Simulation summary

Crystal	Symmetry	Case	Method	Remark	Result
Cmc21 SrBi2Ta2O9(100) on I4/mmm SnF4(001)	-	-	r2SCAN+rVV10	-	interface separation energy 0.389 J/m^2; shortest interfacial contact distance 2.59 Å; interface dipole 0.0561 eV
Fm-3m PaAs(100) on F-43m BeTe(100)	-	-	r2SCAN+rVV10	-	shortest interfacial contact distance 2.53 Å; interface dipole -1.60 eV
Fm-3m TiN(100) on I-42d MgGeAs2(001)	-	-	r2SCAN+rVV10 with HSE06 band edges	this method failed a lab check: a barrier's change between two metals on one substrate	electron barrier height 1.27 eV; hole barrier height 0.242 eV
indium phosphide/In0.5625Al0.4375As0.5P0.5, coherently strained to (110)-oriented InP	-	-	HSE06+SOC	-	conduction band offset ΔE_c (positive if lower in the first layer) 0.283 eV; valence band offset ΔE_v (positive if lower in the second layer) -0.0742 eV; computed band gap E_g of the first layer 1.38 eV; computed band gap E_g of the second layer 1.59 eV
P-3m1 SnSe2(0001) on Ibam SiSe2(100)	-	-	r2SCAN+rVV10	-	interface separation energy 0.126 J/m^2; shortest interfacial contact distance 3.60 Å; interface dipole 0.106 eV
GeBi2Te4 on HfS2	-	-	r2SCAN+rVV10 with HSE06 band edges	this method failed a lab check: barrier for holes	valence band offset ΔE_v (positive if lower in the top layer) -1.41 eV
R3m InSe(0001) on P63mc CdS(10-10)	-	-	r2SCAN+rVV10 with HSE06 band edges	-	valence band offset ΔE_v (positive if lower in the substrate) 0.240 eV; conduction band offset ΔE_c (positive if lower in the substrate) -0.828 eV
TiW7	P4/mmm	(001) surface plane	r²SCAN	-	surface energy σ 4.02 J/m^2
Pm-3m LaAlO3(110) on P4mm PbTiO3(100)	-	-	r2SCAN+rVV10	-	interface separation energy 2.23 J/m^2; shortest interfacial contact distance 1.82 Å; interface dipole 0.298 eV
NbRh3(100)/Ba3In2O6(001) interface	-	-	r2SCAN+rVV10	-	shortest interfacial contact distance 1.83 Å; interface dipole 1.74 eV
monolayer BiITe stacked on monolayer Mo0.75W0.25Te2	-	-	r2SCAN+rVV10 with HSE06 band edges	-	conduction band offset ΔE_c (positive if lower in the bottom layer) -0.918 eV
ruthenium monosilicide (100)/trigonal germanium dioxide (10-11) junction	-	-	r2SCAN+rVV10 with HSE06 band edges	-	valence band offset ΔE_v (positive if lower in the substrate) 3.93 eV; conduction band offset ΔE_c (positive if lower in the substrate) -0.810 eV
Hg0.3125Mg0.6875Se/Zn0.4375Mg0.5625Se, coherently strained to (110)-oriented InP	-	-	HSE06+SOC	-	conduction band offset ΔE_c (positive if lower in the first layer) 0.628 eV; valence band offset ΔE_v (positive if lower in the second layer) 0.261 eV; computed band gap E_g of the first layer 1.90 eV; computed band gap E_g of the second layer 2.79 eV
Nb2AlC(0001)/Ge2As2Te5(0001)	-	-	r2SCAN+rVV10 with HSE06 band edges	this method failed a lab check: a barrier's change between two metals on one substrate	electron barrier height 0.0504 eV; hole barrier height 0.401 eV
Co2FeGa	Fm-3m	(111) surface plane	r²SCAN	-	surface energy σ 2.56 J/m^2
nickel nitride (0001)/calcium oxide (100)	-	-	r2SCAN+rVV10 with HSE06 band edges	this method failed a lab check: a barrier's change between two metals on one substrate	electron barrier height 1.82 eV; hole barrier height 3.50 eV